Task: estimate the r2SCAN-D4//ωB97X-D3(BJ) result for the gas-phase dissociative ionization e⁻ + Zn(CH2SiMe3)Cl → Zn(CH2SiMe3) + Cl⁺ + 2 e⁻ (remark: not checked against measurements).
Answer: thermochemical threshold at 0 K 17.67 eV

Task: estimate the r2SCAN-D4//ωB97X-D3(BJ) result for the gas-phase dissociative ionization e⁻ + SiMe3(NEt2) → SiMe2(NEt2) + CH3⁺ + 2 e⁻ (remark: not checked against measurements).
Answer: thermochemical threshold at 0 K 13.67 eV

Q: What does B2GP-PLYP-D3(BJ)//ωB97X-D3(BJ) give for the gas-phase dissociative electron attachment e⁻ + Zr(OMe) → Zr⁻ + OCH3 (remark: not checked against measurements; spin-contaminated; an atom's spin-orbit lowering may be too small)?
A: The thermochemical threshold at 0 K is 4.64 eV.

Task: estimate the r2SCAN-D4//ωB97X-D3(BJ) result for the gas-phase dissociative electron attachment e⁻ + MoMeCl5 → MoMeCl4 + Cl⁻ (remark: not checked against measurements).
Answer: thermochemical threshold at 0 K -2.01 eV

Q: What does ωB97M-V//ωB97X-D3(BJ) give for the gas-phase dissociative ionization e⁻ + BMe2(O2CH) → BMe2⁺ + O2CH + 2 e⁻ (remark: not checked against measurements)?
A: The thermochemical threshold at 0 K is 11.66 eV.

Task: estimate the CCSD(T)//ωB97X-D3(BJ) result for Br⁺ fragment ion production via e⁻ + CuBr$_{2}$ → CuBr + Br⁺ + 2e⁻ in the gas phase (remark: not checked against measurements).
Answer: thermochemical threshold at 0 K 13.66 eV

Task: estimate the PBE0-D3(BJ)//ωB97X-D3(BJ) result for gas-phase negative ion formation via e⁻ + MoFCl$_{5}$ → MoFCl$_{4}$ + Cl⁻ (remark: not checked against measurements).
Answer: thermochemical threshold at 0 K -2.18 eV

Q: What does B2GP-PLYP-D3(BJ)//ωB97X-D3(BJ) give for the gas-phase dissociative electron attachment e⁻ + GeEt2Cl2 → GeEtCl2⁻ + C2H5 (remark: not checked against measurements)?
A: The thermochemical threshold at 0 K is 0.41 eV.

Task: estimate the r2SCAN-D4//ωB97X-D3(BJ) result for the gas-phase dissociative electron attachment e⁻ + Si(NMe2)3(OiPr) → Si(NMe2)3 + OiPr⁻ (remark: not checked against measurements).
Answer: thermochemical threshold at 0 K 3.22 eV

Task: estimate the B2GP-PLYP-D3(BJ)//ωB97X-D3(BJ) result for the gas-phase dissociative ionization e⁻ + Mo(NtBu)H2 → Mo(NtBu)H⁺ + H + 2 e⁻ (remark: not checked against measurements; spin-contaminated).
Answer: thermochemical threshold at 0 K 9.25 eV

Q: What does ωB97M-V//ωB97X-D3(BJ) give for the gas-phase dissociative ionization e⁻ + B(O)Me → BO + CH3⁺ + 2 e⁻ (remark: not checked against measurements)?
A: The thermochemical threshold at 0 K is 14.76 eV.

Task: estimate the r2SCAN-D4//ωB97X-D3(BJ) result for the gas-phase dissociative electron attachment e⁻ + TaCl4(NMe2) → TaCl3(NMe2) + Cl⁻ (remark: not checked against measurements).
Answer: thermochemical threshold at 0 K 0.33 eV

Task: estimate the CCSD(T)//ωB97X-D3(BJ) result for the gas-phase dissociative ionization e⁻ + OsO2F → OsO2 + F⁺ + 2 e⁻ (remark: not checked against measurements; some of this molecule's thresholds have a large triples correction).
Answer: thermochemical threshold at 0 K 22.29 eV

Task: estimate the CCSD(T)//ωB97X-D3(BJ) result for the gas-phase dissociative electron attachment e⁻ + Ir(C2H4)2 → Ir(C2H4)⁻ + C2H4 (remark: not checked against measurements; a ground state's spin is unsure).
Answer: thermochemical threshold at 0 K 1.30 eV

Q: What does ωB97M-V//ωB97X-D3(BJ) give for electron-impact cracking of C$_{2}$F$_{5}$I gas to C$_{2}$F$_{5}$⁺ + I + 2e⁻ (parent molecule: pentafluoroiodoethane)?
A: The thermochemical threshold at 0 K is 11.33 eV.

Q: What does r2SCAN-D4//ωB97X-D3(BJ) give for the gas-phase dissociative electron attachment e⁻ + IrCp(chd) → Ir(chd)⁻ + Cp (chd: 1,3-cyclohexadiene) (remark: not checked against measurements)?
A: The thermochemical threshold at 0 K is 4.48 eV.

Q: What does CCSD(T)//ωB97X-D3(BJ) give for the reaction W(CO)$_{2}$(NH$_{3}$)(g) + e⁻ → W(CO)(NH$_{3}$)⁺(g) + CO(g) + 2e⁻ (remark: not checked against measurements; a large triples correction)?
A: The thermochemical threshold at 0 K is 7.91 eV.

Q: What does ωB97M-V//ωB97X-D3(BJ) give for the gas-phase dissociative ionization e⁻ + SbCl3(NH3) → SbCl3 + NH3⁺ + 2 e⁻ (remark: not checked against measurements)?
A: The thermochemical threshold at 0 K is 10.53 eV.

Q: What does B2GP-PLYP-D3(BJ)//ωB97X-D3(BJ) give for the gas-phase dissociative electron attachment e⁻ + Al(tBu)3 → Al(tBu)2 + tBu⁻ (remark: not checked against measurements)?
A: The thermochemical threshold at 0 K is 2.93 eV.

Task: estimate the PBE0-D3(BJ)//ωB97X-D3(BJ) result for the gas-phase ion-pair formation e⁻ + SiH(NEt2)2 → SiH(NEt2)⁻ + NEt2⁺ (rearranged) + e⁻ (remark: not checked against measurements).
Answer: thermochemical threshold at 0 K 7.18 eV

Task: estimate the r2SCAN-D4//ωB97X-D3(BJ) result for O⁺ fragment ion production via e⁻ + PtOCl → PtCl + O⁺ + 2e⁻ in the gas phase (remark: not checked against measurements; a ground state's spin is unsure).
Answer: thermochemical threshold at 0 K 18.44 eV

Q: What does ωB97M-V//ωB97X-D3(BJ) give for the gas-phase dissociative electron attachment e⁻ + SiCl2(OtBu) → SiCl(OtBu) + Cl⁻ (remark: not checked against measurements)?
A: The thermochemical threshold at 0 K is -0.97 eV.

Q: What does B2GP-PLYP-D3(BJ)//ωB97X-D3(BJ) give for the gas-phase dissociative ionization e⁻ + CH2CHO → CH2=C=O⁺ + H + 2 e⁻ (parent molecule: vinoxy radical) (remark: not checked against measurements)?
A: The thermochemical threshold at 0 K is 10.92 eV.

Q: What does ωB97M-V//ωB97X-D3(BJ) give for the gas-phase dissociative electron attachment e⁻ + In(NHMe)3 → In(NHMe)2 + NHMe⁻ (remark: not checked against measurements)?
A: The thermochemical threshold at 0 K is 2.31 eV.

Q: What does ωB97M-V//ωB97X-D3(BJ) give for the gas-phase dissociative electron attachment e⁻ + RhCp(PMe3) → RhCp⁻ + PMe3 (remark: not checked against measurements; a ground state's spin is unsure)?
A: The thermochemical threshold at 0 K is 1.32 eV.

Task: estimate the ωB97M-V//ωB97X-D3(BJ) result for the gas-phase dissociative ionization e⁻ + InMe(AsH3) → In(AsH3) + CH3⁺ + 2 e⁻ (remark: not checked against measurements).
Answer: thermochemical threshold at 0 K 12.10 eV

Task: estimate the CCSD(T)//ωB97X-D3(BJ) result for dissociative electron capture by gaseous CrO$_{2}$Br$_{2}$ to give CrOBr$_{2}$⁻ and atomic oxygen (remark: not checked against measurements; a large triples correction).
Answer: thermochemical threshold at 0 K 1.65 eV

Task: estimate the r2SCAN-D4//ωB97X-D3(BJ) result for gas-phase negative ion formation via e⁻ + PI$_{2}$ → PI + I⁻ (remark: not checked against measurements).
Answer: thermochemical threshold at 0 K -0.93 eV

Q: What does CCSD(T)//ωB97X-D3(BJ) give for the gas-phase dissociative ionization e⁻ + MoMeF3 → MoF3 + CH3⁺ + 2 e⁻ (remark: not checked against measurements)?
A: The thermochemical threshold at 0 K is 12.05 eV.

Q: What does B2GP-PLYP-D3(BJ)//ωB97X-D3(BJ) give for the gas-phase ion-pair formation e⁻ + GeMe2Br2 → GeMeBr2⁻ + CH3⁺ + e⁻ (remark: not checked against measurements)?
A: The thermochemical threshold at 0 K is 10.10 eV.

Q: What does ωB97M-V//ωB97X-D3(BJ) give for the gas-phase ion-pair formation e⁻ + Fe(CO)3(CNMe) → Fe(CO)3⁺ + CNMe⁻ (as loosely held pieces) + e⁻ (CNMe: methyl isocyanide) (remark: not checked against measurements; far from the other functionals; a ground state's spin is unsure)?
A: The thermochemical threshold at 0 K is 8.39 eV.

Task: estimate the B2GP-PLYP-D3(BJ)//ωB97X-D3(BJ) result for O⁺ fragment ion production via e⁻ + SOBr$_{2}$ → SBr$_{2}$ + O⁺ + 2e⁻ in the gas phase (remark: not checked against measurements).
Answer: thermochemical threshold at 0 K 17.81 eV